| Formula | Space group | System | Theory | Remark | Result |
|---|---|---|---|---|---|
| Hf3NbO8 | Pmm2 | - | DFT (LDA) | doubtful | electronic density of states near the Fermi level (within about 0.4 eV) 0.303 states/eV per atom |
| Mo3WS8 | Pmm2 | +1.6% biaxial strain in the (010) plane | GFN1-xTB (tight binding) | doubtful: it relaxed to a cell whose proportions differ from the given one's by over 8% | atomic volume 18 Å^3/atom |